First-principles data

| compound | symmetry | case | theory | remark | result | observed |
|---|---|---|---|---|---|---|
| alpha-Pt2Si (101) | - | 9.8 Å thick layer | LDA | - | E_vac − E_F 5.3 eV | Pt2Si (I4/mmm): work function = 5.6 eV |
| CoNiGeSi3 | R3m | Pt substituting for Ni, 1 in 4 | AM05 | doubtful: it includes the strain energy of another functional's geometry | energy of substitution 0.0 eV | - |
| Pt2Mo-type VNi2 (010) | No. 71 | 7.0 Å thick layer | GGA-PBEsol | - | E_vac − E_F 4.6 eV | - |
| BiSbTe3 | - | sheet | HSE | - | IP 5.3 eV | - |
| HfSSe | P3m1 | sheet, 1 layer | GGA-PBEsol | - | IP 5.7 eV | - |
| monoclinic Rb2B2SeS5 | No. 4 | - | LDA | - | V/N 22 A^3/atom | - |
| monoclinic HfMoS4 | No. 6 | ultrathin sheet, 2 layers thick | LDA | - | electronic density of states near the Fermi level (within about 0.2 eV) 0.518 states/eV per atom | - |
| Hf2TiN3 | I4/mmm | - | GGA-PBEsol | doubtful: it includes the strain energy of another functional's geometry | E_f -2.1 eV/atom | - |